Relaxed structures from a DFT study of the ligand transfer F* + Ga(NMe2)3 → NMe2* + GaF(NMe2)2, which hands NMe2 to a top Al atom (originally bonded to 2 O and 2 F) on amorphous Al2O3 with 7.2 F per nm²

They can include metastable forms and reference structures, such as a clean host or a free molecule. Learned potentials proposed many of the starting structures, and made any amorphous part.

A slab (Al36C2F7H12NO53), relaxed in r2SCAN+rVV10 with the first 52 atoms held:
111
Lattice="10.3634 0 0 -0.0736 10.699 0 0 0 30" pbc="T T F"
H 0.559 4.656 6
H 9.607 0.713 6.199
H 5.632 10.403 6.731
O 0.467 5.129 6.829
O 9.748 10.666 6.761
H 9.216 6.821 7.071
O 5.081 10.394 7.52
H 5.85 3.325 7.611
H 1.074 0.032 7.696
O 8.667 6.339 7.703
O 9.895 2.857 7.856
O 7.309 9.059 7.923
O 7.394 1.112 8.008
O 5.21 2.731 8.013
O 2.407 3.369 8.13
Al 9.449 4.684 8.081
Al 1.776 5.05 8.104
O 2.843 6.349 8.106
Al 8.641 10.293 8.097
O 1.708 0.529 8.281
Al 1.059 2.227 8.485
Al 5.694 1.061 8.626
O 7.882 4.029 8.639
O 9.609 8.793 8.656
Al 8.473 2.212 8.85
Al 5.698 9.097 8.78
Al 8.071 7.672 8.858
O 3.776 9.044 9.201
Al 3.864 3.176 9.336
O 0.419 4.942 9.326
O 9.387 0.712 9.424
Al 3.141 7.388 9.432
O 4.031 1.361 9.509
O 6.329 7.542 9.528
Al 2.936 10.63 9.5
O 5.972 10.427 9.972
Al 6.879 4.149 10.114
O 0.801 2.328 10.245
O 5.134 4.168 10.174
Al 10.305 8.272 10.16
O 1.593 7.613 10.329
O 9.011 7.104 10.36
O 7.605 2.534 10.503
O 2.728 4.054 10.619
Al 0.226 0.58 10.739
O 4.096 6.629 10.674
Al 0.954 4.024 10.781
O 1.936 10.629 10.955
O 7.274 5.504 11.122
Al 5.875 6.843 11.183
O 9.971 9.604 11.252
Al 4.009 4.947 11.604
Al 5.908 10.12 11.649
Al 8.889 5.892 11.679
O 10.036 4.497 11.904
Al 1.992 7.337 12.038
Al 8.093 1.86 12.081
O 9.792 1.274 12.247
O 6.338 8.452 12.2
O 2.368 5.739 12.419
O 6.952 0.588 12.539
O 5.287 5.868 12.578
O 4.432 10.58 12.57
O 0.323 7.494 12.702
Al 2.588 10.454 12.691
Al 10.048 9.173 12.928
O 2.829 8.538 13.045
O 8.03 3.187 13.233
O 3.713 3.946 13.183
O 2.306 1.515 13.274
O 8.699 5.896 13.501
O 0.946 10.198 13.55
Al 0.536 1.221 13.697
Al 9.629 4.155 13.745
Al 5.525 0.529 13.931
Al 7.028 8.543 13.904
O 8.771 8.585 13.916
Al 2.424 4.948 14.033
O 5.471 2.275 14.101
Al 3.624 2.438 14.095
Al 5.189 5.899 14.289
Al 10.14 6.826 14.321
O 0.674 5.249 14.386
O 0.008 2.664 14.536
Al 6.922 3.122 14.64
Al 2.867 7.92 14.721
O 3.508 6.261 14.8
O 6.488 7.104 14.753
O 6.519 10.059 14.761
F 9.514 0.316 15.002
F 3.986 0.732 14.953
O 6.229 4.702 15.065
Al 7.715 5.778 15.089
F 1.156 7.742 15.175
F 2.712 3.473 15.263
O 8.637 4.261 15.451
O 7.692 1.872 15.72
F 3.691 8.9 15.747
Al 7.923 0.085 15.759
F 9.062 6.768 15.794
Al 9.291 2.706 15.966
H 6.096 9.028 17.212
N 8.068 9.774 17.188
F 9.98 2.344 17.411
H 10.095 10.278 17.464
H 7.321 7.911 17.843
C 7.022 8.972 17.788
C 9.311 9.678 17.929
H 9.663 8.637 17.974
H 6.801 9.291 18.816
H 9.198 10.033 18.962
